rev-vdW-DF2 predicts that the band of the Si-O stretch of OH bonded to Si (mixed with the motion of the slab's own bonds; bend of OH bonded to Si; 2 modes per cell) at the reacting site after the step O-H* + HfCl4 → O-HfCl3* + HCl on Si0.5Ge0.5(100), with OH on each dimer's Si and H on its Ge, on alternate sides of the row (1.2 nm² cell) (remark: one random arrangement of the alloy; the product may have lower forms) has a mean bond length ⟨r⟩ of the stretching bonds of 1.669 Å.
rev-vdW-DF2 predicts that SiH4* → SiH3* + H* on Ir(211) with 1.6 hfac ligands per nm² preadsorbed (1.82 nm² cell, hfac: hexafluoroacetylacetonate) (remark: this method missed its lab check on clean surfaces' barriers; the saddle is mainly another motion than the bond's breaking; a reactant or product has no intact minimum) has a transition-state level on the energy profile, with the gas-phase reactant as zero of -0.07 eV.
PBEsol on HSE06 geometries gives Ga-site Mg neighboring Ga-site Cd (Mg_Ga–Cd_Ga) in gallium(III) phosphide (charge -1, spin 1/2, about Cs symmetry, nucleus: Ga with 4 P at 2.30 to 2.37 Å, 2.3 Å from the atom with the most spin, mean of 2 alike) a spin density integrated over the atom's Voronoi cell of 0.003 electrons.
rev-vdW-DF2 gives adsorbed HCOOH → adsorbed COOH + adsorbed H on Ru(0001) bearing 3.1 Me-amd ligands per nm² (1.59 nm² cell, Me-amd: N,N'-dimethylacetamidinate) (remark: this method missed its lab check on clean surfaces' barriers; any barrier to entering the layer is left out) a transition-state level on the energy profile, with the gas-phase reactant as zero of -0.10 eV.
PBEsol on HSE06 geometries gives Si on Hf's site next to Sn on Hf's site in monoclinic HfO2 [P21/c] (charge -1, spin 1/2, about C1 symmetry, nucleus: Sn with 6 O at 2.05 to 2.44 Å, part of the defect and with the most spin) (remark: this charge is never the stable one; the isotropic part lacks core polarization) an isotropic component of the tin-119 hyperfine tensor of -19969 MHz and an anisotropic part (A∥ − a)/2 of the ¹¹⁹Sn hyperfine interaction of -92.9 MHz.
LDA gives rock-salt MgO with 2 Y in place of Mg and 1 vacant Mg site in a 16 f.u. cell (lowest arrangement found, stress-free, space group C2, pseudocubic axes a ≤ b ≤ c) (remark: not checked against measurements; includes local shifts around the defects) a polar displacement parallel to a averaged over magnesium sites of 0.000 Å, a mean polar displacement Δ_Mg along b of 0.008 Å, a mean Mg polar displacement along the c axis of 0.008 Å and a point-charge polarization with formal ionic charges of 0.5 μC/cm².
PBEsol ΔSCF on r2SCAN geometries gives Si-site Ti neighboring Si-site B (Ti_Si–B_Si) in beta-silicon nitride (charge -1, atom: B with 4 N at 1.56 to 1.67 Å, part of the defect) (remark: such values missed their lab check, which had only other elements) a B 1s core-level shift with respect to B_Si in the -1 charge state of -0.02 eV.
ωB97M-V/C-PCM//B3LYP-D4 predicts that the aqueous cleavage of the W-O bond of WO2(OH)-OWO2OH (a cluster model of WO3) by OH⁻ (4 further explicit waters, etchant at 1 mol/L, hydrolysis) (remark: this method missed its lab check; includes the metal's uptake of water; the metal may hold too few waters; forms with a further bridge, which can be much lower, were left out) has a ΔG(separated reactants → TS) at 25 °C for W–O rupture of -133.7 kJ mol⁻¹ and a ΔG of the product complex vs. separated reactants (25 °C) of -137.0 kJ mol⁻¹.
r2SCAN+rVV10 predicts that the band of the bend of OH bonded to Si and Zn (one mode per cell) at the reacting site before the step Zn-O-H* + Hf(NMe2)4 → Zn-O-Hf(NMe2)3* + HNMe2 (earlier: ZnMe2 binds at O-H and loses Me as CH4, then H2O replaces the grafted group's Me with OH, releasing CH4) on low-cristobalite SiO2(101) (single-silanol coverage: 4.9 nm⁻²) (1.6 nm² cell) (remark: not checked against measurements) has an absolute IR intensity A per cell (E-field perpendicular to the surface) of 34 km/mol.
DD-RSH-CAM gives In-site Rh (Rh_In) in InAl3P4 [P-43m] (an ordered alloy) (remark: less sure for a partly filled d or f shell) a transition level ε(+1/0) measured from the VBM of 0.80 eV, a transition level ε(+1/0) measured down from the CBM of 1.75 eV, a transition level ε(0/-1) measured from the VBM of 1.13 eV and a transition level ε(0/-1) measured down from the CBM of 1.42 eV.
r2SCAN on HSE06 geometries gives Hf-site W (W_Hf) in HZO [Pc] (polar orthorhombic phase, Hf and Zr in alternate (001) planes, charge -1, spin 3/2, about C1 symmetry, nucleus: Zr with 7 O at 2.05 to 2.29 Å, 3.42 Å from the atom with the most spin) (remark: hardly checked against measurements for such a metal; the isotropic part lacks core polarization; in a test radical the isotropic part was over 25% off the all-electron value) a ⁹¹Zr dipolar hyperfine term T (A∥ = a_iso + 2T) of -0.24 MHz.
r2SCAN gives an O atom (bonded to 1 In, 1 Ga and 1 Zn; 3.12 Å from the defect) at interstitial H (charge -1; as H on metal; nearest metals Zn at 1.7 Å, Ga at 1.9 Å, Zn at 2.4 Å, Ga at 2.5 Å and In at 3.4 Å) in amorphous In-Ga-Zn-O (In:Ga:Zn = 1:2:1) (remark: such values missed their lab check; a learned potential made the glass; usually not the lowest form at this charge) a ¹⁷O quadrupolar coupling constant C_Q of -3.67 MHz and an EFG asymmetry parameter η of 0.73.
DD-RSH-CAM gives Pb-site La (La_Pb) in rock-salt lead(II) selenide [Fm-3m] a r_min(La–Se), charge state q = +1 of 3.00 Å and a distance of the La atom from the lattice site, charge +1 of 0.00 Å.
all-electron r2SCAN ΔSCF on r2SCAN+rVV10 geometries gives an F atom (bonded to Si) of gaseous fluorotrimethylsilane (SiMe3F) (isolated molecule) a F 1s BE shift (reference: F attached to H in HF vapor) of -2.43 eV.
binary-encounter-Bethe (BEB) theory on Hartree-Fock orbitals with an ωB97M-V threshold predicts that gaseous Mg(OH)(dmap) (name: (1-dimethylamino-2-propoxo)(hydroxo)magnesium) (remark: not checked against measurements) has a total cross section for ionization by electron impact at 70 eV of 20.1 Å², a total cross section for ionization by electron impact at 100 eV of 20.0 Å², a total cross section for ionization by electron impact at 200 eV of 16.2 Å², a total cross section for ionization by electron impact at 500 eV of 9.70 Å² and a total cross section for ionization by electron impact at 1000 eV of 5.92 Å².
ωB97M-V/SMD//B3LYP-D4 gives the first intermediate in the aqueous oxidation of the Ge-Si bond of Ge(OH)3-SiH3 (a cluster model of SiGe) by H2O2 with NH3 (3 further explicit waters, etchant at 1 mol/L, its parts already together, multistep oxidation; at this point: with the bond whole) a Wiberg index of the scissile Ge–Si bond to the leaving group of 0.43, a charge of the central Ge in Knizia's intrinsic atomic orbital scheme of 1.05 e and an IAO charge q(Si) of the leaving atom of 0.82 e.
LAK on r2SCAN geometries predicts that an In atom (bonded to 5 O; to 6 O without the defect; 3.16 Å from the defect) at interstitial H (charge -1; as a hydroxyl; nearest metals Zn at 2.5 Å, Zn at 2.6 Å, Zn at 2.7 Å, Zn at 2.8 Å and Zn at 2.9 Å) in a-InZnO (In:Zn = 1:2) (remark: such values missed their lab check, which had only other elements; a learned potential made the glass; it may ionize in a larger cell; metals trap two of the electrons, and in HSE06 such forms are almost never as stable as charge +1; includes a lasting rearrangement of the glass) has a ¹¹⁵In nuclear quadrupole coupling constant (C_Q) of -200 MHz.
DD-RSH-CAM gives Mg-site Cr (Cr_Mg) in MgZnSe2 [P-4m2] (an ordered alloy) (remark: less sure for a partly filled d or f shell; this method missed its lab check) a transition level ε(+1/0) measured from the VBM of 0.65 eV, a transition level ε(+1/0) measured down from the CBM of 3.10 eV, a transition level ε(0/-1) measured from the VBM of 3.34 eV and a transition level ε(0/-1) measured down from the CBM of 0.41 eV.
r2SCAN predicts that an extra Rh atom in amorphous GeO2 (charge +2, Fermi level at mid-gap, mean over cells' lowest sites) (remark: not checked against measurements; a learned potential made the glass) has a solution energy referenced to bulk Rh of 2.31 eV and a solution energy with a gas-phase Rh atom as reference of -3.10 eV.
r2SCAN ΔSCF on HSE06 geometries predicts that an O atom (bonded to 1 Si at 1.67 Å and 2 Hf at 2.11 to 2.30 Å; 5.2 Å from the defect's centre; 3.2 Å into the amorphous HfSiO4 from the interface) at an O vacancy (charge +2; 2.8 Å into the amorphous HfSiO4 from the interface) in a stack of HfSiO4/Si(001) (remark: atoms' shifts narrowly missed their lab check; one small model of the interface; a final state kept from drawing electrons into an empty level) has an O 1s XPS peak shift toward higher binding energy from the average position inside the amorphous HfSiO4 before the defect is introduced of 1.04 eV.
harmonic transition-state theory on optB88-vdW//rev-vdW-DF2 gives the reaction MoH2Cp2* → MoH2(Cp)* + (Cp)* on Mo(110) precovered with 1.1 (Cp) per nm² (1.75 nm² cell) (remark: the same calculation in rev-vdW-DF2 missed its lab check on clean surfaces' barriers; an adsorbate's ring lies on the surface, and has nearly left its metal; it may split as it lands; may be too fast, as any rise to the separated fragments isn't counted) a log10 of the forward rate constant in s⁻¹ at 200 °C of 11.1, a log10 of the forward rate constant in s⁻¹ at 300 °C of 11.5 and a log10 of the forward rate constant in s⁻¹ at 400 °C of 11.7.
r2SCAN predicts that Mg interstitial in a-Ru50Zr50 (relaxed from the largest voids, mean over sites) (remark: not checked against measurements; a learned potential made the glass) has a solution energy referenced to bulk Mg of 0.49 eV.
optB88-vdW//rev-vdW-DF2 predicts that Cl loss from SiHCl3* to give SiHCl2* and Cl* on the Si-terminated (110) facet of Mo3Si already carrying 7.4 Br adatoms per nm² (1.35 nm² cell) (remark: the same calculation in rev-vdW-DF2 missed its lab check on clean surfaces' barriers; an adsorbed state may be short-lived; the barrier may be too high, as the path starts above the reactants' lowest state; the layer rearranges into a higher form than its reference, and a lower one may exist; a lower path may have been missed) has a reverse barrier height, E_b,rev, from products at infinite separation on the surface of 0.44 eV.
ωB97X-D3(BJ) gives the gas-phase protolysis TaH3Cp2 + CH3SH → TaH2(CH3S)Cp2 + H2 a ΔS of reaction at 1 bar and 298 K of -51.1 J/(mol K) and a ΔZPE_rxn of -8.3 kJ mol⁻¹.